DFT results

tin germanide Sn3Ge5 (Cm)
functional: PET-MAD-S 1.6 (machine-learned potential)
enthalpy of mixing ΔH_mix with respect to pure P63/mmc germanium and P63/mmc tin: 35.59 meV/atom